Simulation summary

tetragonal NbCs$_3$O$_4$ in #121 / SevenNet-l3i5 (machine-learned potential) (remark: without LO-TO splitting) / highest zone-center phonon 766 cm-1
monoclinic CaOF in #12 / DFT (PBEsol) (remark: without LO-TO splitting) / highest zone-center phonon 904 cm-1
C18H12Br4 in P-1, at 6 GPa / r2SCAN+D3(BJ) (remark: without LO-TO splitting) / highest zone-center phonon 3257 cm-1
trigonal Ga$_2$Zn$_2$YBa in #164 / SevenNet-l3i5 (machine-learned potential) (remark: without LO-TO splitting) / highest zone-center phonon 166 cm-1
orthorhombic NiTiGe$_4$ in #22 / DFT (PBEsol) (remark: without LO-TO splitting) / highest zone-center phonon 338 cm-1
monoclinic UCsO$_3$Br in #11, +2% uniaxial strain along [010] / DFT (PBEsol) (remark: without LO-TO splitting) / highest zone-center phonon 822 cm-1
tetragonal AlAgCoTi in #119 / HSE12s (remark: doubtful: it relaxed to a cell whose proportions differ from the given one's by over 8%; without LO-TO splitting) / highest zone-center phonon 335 cm-1
IrCu2Al4 in Cmmm / DFT (PBEsol) (remark: without LO-TO splitting) / highest zone-center phonon 390 cm-1
cubic ordered V$_3$Sn$_{0.5}$Ge$_{0.5}$ in #200 / HISS (remark: without LO-TO splitting) / highest zone-center phonon 324 cm-1
β-Mn2V2O7 in C2/m, -2.4% biaxial strain in the (001) plane, other dimensions held / DFT (PBEsol) (remark: doubtful: it relaxed to a cell whose proportions differ from the given one's by over 8%; without LO-TO splitting) / highest zone-center phonon 769 cm-1
tetragonal Al$_5$RuCu$_4$ in #123 / PET-OMat-S (machine-learned potential) (remark: without LO-TO splitting) / highest zone-center phonon 401 cm-1
Sc2Ni2Zn in Immm / PET-OMat-S (machine-learned potential) (remark: without LO-TO splitting) / highest zone-center phonon 268 cm-1
triclinic C$_{20}$H$_{10}$N$_2$ in #2, at 2 GPa / rVV10 (remark: without LO-TO splitting) / highest zone-center phonon 3163 cm-1
monoclinic ordered Mg$_{0.5}$Zn$_{0.5}$S$_{0.5}$Se$_{0.5}$ in #6, +1.6% biaxial strain in the (001) plane / DFT (PBEsol) (remark: without LO-TO splitting) / highest zone-center phonon 343 cm-1
Cs2PoI6 in Fm-3m, +4.5% biaxial strain in the (110) plane / DFT (PBEsol) (remark: without LO-TO splitting) / highest zone-center phonon 141 cm-1
LiAgGeN2 in P-4m2 / DFT (LDA) (remark: without LO-TO splitting) / highest zone-center phonon 713 cm-1